First-principles data

Task: estimate the LAK on r²SCAN geometries result for the O atom (of those within 4 Å) whose 1s level changes most at an O vacancy (charge 0) in Ga-Zn-O in the amorphous phase (Ga:Zn at. ratio 1:1) (remark: such values missed their lab check; a learned potential made the glass; some sites include a lasting rearrangement of the glass).
Answer: mean abs(C_Q) of ¹⁷O over 4 sites coordinated by 3 Ga 5.18 MHz, ¹⁷O NMR quadrupolar coupling magnitude abs(C_Q), averaged over the 6 sites with 1 O–Ga and 2 O–Zn bonds each 4.72 MHz and ¹⁷O NMR quadrupolar coupling magnitude abs(C_Q), averaged over the 5 sites with 1 O–Ga and 3 O–Zn bonds each 2.78 MHz

Task: estimate the HSE06 on r²SCAN geometries result for the O atom (of those within 4 Å) whose 1s level changes most at an O vacancy holding two H (charge 0) in In-Zn-O in the amorphous phase (In:Zn at. ratio 1:1) (remark: such values missed their lab check; a learned potential made the glass; some sites aren't minima in HSE06; some sites include a lasting rearrangement of the glass).
Answer: mean magnitude of the ¹⁷O quadrupolar coupling constant C_Q over 7 sites 2.78 MHz, smallest absolute ¹⁷O quadrupole coupling constant C_Q among 7 sites 1.38 MHz, maximum magnitude of the ¹⁷O quadrupolar coupling constant C_Q over 7 sites 5.38 MHz and site-to-site variation in the absolute ¹⁷O quadrupole coupling constant C_Q (1σ, 7 sites) 1.42 MHz

Q: What does LAK on r²SCAN geometries give for the O atom (of those within 4 Å) whose 1s level changes most at an O vacancy holding one H (charge -1; with two electrons trapped on metals) in amorphous In-Ga-Zn oxide (In:Ga:Zn = 5:1:6) (remark: such values missed their lab check; a learned potential made the glass; most sites may ionize in a larger cell; some sites aren't minima in HSE06; some sites include a lasting rearrangement of the glass; most sites are probably less stable than at charge +1)?
A: The mean magnitude of the ¹⁷O quadrupolar coupling constant C_Q over 28 sites is 3.01 MHz, the smallest absolute ¹⁷O quadrupole coupling constant C_Q among 28 sites is 1.48 MHz, the maximum magnitude of the ¹⁷O quadrupolar coupling constant C_Q over 28 sites is 5.25 MHz and the site-to-site variation in the absolute ¹⁷O quadrupole coupling constant C_Q (1σ, 28 sites) is 1.18 MHz.

Task: estimate the LAK on r²SCAN geometries result for the O atom (of those within 4 Å) whose 1s level changes most at an O vacancy holding two H (charge 0) in Ga-Zn-O in the amorphous phase (Ga:Zn at. ratio 1:2) (remark: such values missed their lab check; a learned potential made the glass; some sites include a lasting rearrangement of the glass).
Answer: mean magnitude of the ¹⁷O quadrupolar coupling constant C_Q over 7 sites 3.08 MHz, smallest absolute ¹⁷O quadrupole coupling constant C_Q among 7 sites 1.86 MHz, maximum magnitude of the ¹⁷O quadrupolar coupling constant C_Q over 7 sites 4.38 MHz and site-to-site variation in the absolute ¹⁷O quadrupole coupling constant C_Q (1σ, 7 sites) 0.91 MHz

Q: What does HSE06 on r²SCAN geometries give for the O atom (of those within 4 Å) whose 1s level changes most at an O vacancy holding one H (charge -1; with two electrons trapped on metals) in a-InGaZnO4 (low density, 5.24 g/cc) (remark: such values missed their lab check; a learned potential made the glass; some sites may ionize in a larger cell; some sites include a lasting rearrangement of the glass; most sites are probably less stable than at charge +1)?
A: The mean magnitude of the ¹⁷O quadrupolar coupling constant C_Q over 30 sites is 3.98 MHz, the smallest absolute ¹⁷O quadrupole coupling constant C_Q among 30 sites is 1.60 MHz, the maximum magnitude of the ¹⁷O quadrupolar coupling constant C_Q over 30 sites is 6.31 MHz, the site-to-site variation in the absolute ¹⁷O quadrupole coupling constant C_Q (1σ, 30 sites) is 1.33 MHz and the ¹⁷O NMR quadrupolar coupling magnitude abs(C_Q), averaged over the 3 sites with 1 O–Ga and 2 O–Zn bonds each is 4.92 MHz.

Q: What does r²SCAN give for the O atom (of those within 4 Å) whose 1s level changes most at an O vacancy holding one H (charge +1) in amorphous phase of In-Ga-Zn-O with 3:2:1 cation stoichiometry (remark: such values missed their lab check; a learned potential made the glass; some sites include a lasting rearrangement of the glass)?
A: The mean magnitude of the ¹⁷O quadrupolar coupling constant C_Q over 25 sites is 3.50 MHz, the smallest absolute ¹⁷O quadrupole coupling constant C_Q among 25 sites is 0.93 MHz, the maximum magnitude of the ¹⁷O quadrupolar coupling constant C_Q over 25 sites is 5.80 MHz, the site-to-site variation in the absolute ¹⁷O quadrupole coupling constant C_Q (1σ, 25 sites) is 1.41 MHz, the mean abs(C_Q) of ¹⁷O over 3 sites coordinated by 3 Ga is 5.22 MHz and the ¹⁷O NMR quadrupolar coupling magnitude abs(C_Q), averaged over the 4 sites with 2 O–In and 2 O–Ga bonds each is 2.90 MHz.

Task: estimate the HSE06 on r²SCAN geometries result for the O atom (of those within 4 Å) whose 1s level changes most at an O vacancy (charge 0) in amorphous phase of In-Ga-Zn-O with 2:1:2 cation stoichiometry (remark: such values missed their lab check; a learned potential made the glass; some sites may ionize in a larger cell; some sites include a lasting rearrangement of the glass).
Answer: ¹⁷O NMR quadrupolar coupling magnitude abs(C_Q), averaged over the 3 sites with 1 O–In and 2 O–Ga bonds each 4.93 MHz

Q: What does HSE06 on r²SCAN geometries give for the O atom (of those within 4 Å) whose 1s level changes most at an O vacancy holding one H (charge +1) in amorphous phase of In-Ga-Zn-O with 1:1:2 cation stoichiometry (remark: such values missed their lab check; a learned potential made the glass; some sites include a lasting rearrangement of the glass)?
A: The mean magnitude of the ¹⁷O quadrupolar coupling constant C_Q over 24 sites is 3.75 MHz, the smallest absolute ¹⁷O quadrupole coupling constant C_Q among 24 sites is 1.79 MHz, the maximum magnitude of the ¹⁷O quadrupolar coupling constant C_Q over 24 sites is 6.17 MHz, the site-to-site variation in the absolute ¹⁷O quadrupole coupling constant C_Q (1σ, 24 sites) is 1.39 MHz, the ¹⁷O NMR quadrupolar coupling magnitude abs(C_Q), averaged over the 3 sites with 1 O–Ga and 2 O–Zn bonds each is 4.70 MHz and the ¹⁷O NMR quadrupolar coupling magnitude abs(C_Q), averaged over the 3 sites with 1 O–Ga and 3 O–Zn bonds each is 3.16 MHz.